Calculated properties

Compound & Symmetry & measured & Theory & Remark & ΔE$_{f}$ [eV/atom] \\
\hline
monoclinic Mg$_{2}$CdZnTe$_{4}$ & Pm, #6 & - & DFT-PBEsol & doubtful: it includes the strain energy of another functional's geometry & -0.6 \\
rhombohedral LaAlO$_{3}$ & R$\bar{3}$, #148 & La2Al2O6 (R-3c): formation enthalpy -3588 kJ/mol, or -3.7185 eV/atom (298 K) & WC & doubtful: it includes the strain energy of another functional's geometry & -3.2 \\
rhombohedral PbSiAs$_{2}$ & R3m, #160 & - & PET-OMAD-S (machine-learned potential) & doubtful: it includes the strain energy of another functional's geometry & 0.1 \\
trigonal Hf$_{2}$SnO$_{6}$ & P$\bar{3}$m1, #164 & - & DFT (r2SCAN) & doubtful: it includes the strain energy of another functional's geometry & -3.1 \\
Cs2TiBr3I3 & R3m & - & DFT-PBEsol & - & -1.5 \\
rhombohedral Li$_{2}$TiWO$_{6}$ & R3, #146 & - & DFT-PBE & - & -2.5 \\
tetragonal Al$_{2}$Pb & I4/mmm, #139 & - & rev-vdW-DF2 & doubtful: it relaxed to a cell whose proportions differ from the given one's by over 8% & 0.2 \\
orthorhombic AgCuO & Cmcm, #63 & - & DFT (LDA) & - & -0.4 \\
orthorhombic Sr$_{4}$Cr$_{2}$InO$_{9}$ & Fmm2, #42 & - & PBE+U & - & -2.7 \\
hexagonal NbCo$_{2}$ & P6$_{3}$/mmc, #194 & NbCo2 (Fd-3m): formation enthalpy -13.7 kcal/mol (298 K) & PET-OMat-S (machine-learned potential) & - & -0.1 \\
InSbTe4 & Cmmm & - & PBE+D3(BJ) & doubtful: it includes the strain energy of another functional's geometry & 0.2 \\
rhombohedral NaLaS$_{2}$ & R$\bar{3}$m, #166 & - & MACE-MPA-0 (machine-learned potential) & - & -1.9 \\
ramsdellite MnO$_{2}$ & - & formation enthalpy -520.1 kJ/mol (orthorhombic, 298 K) & DFT (LDA) & doubtful: it includes the strain energy of another functional's geometry & -2.0 \\
L12 Pt3In & Pm-3m & - & DFT-PBEsol & - & -0.4 \\
Li2TaVN4 & C2/m & - & MACE-MPA-0 (machine-learned potential) & - & -0.9 \\
tetragonal SnTi$_{3}$Te$_{8}$ & P$\bar{4}$, #81 & - & DFT-PBEsol & - & -0.4 \\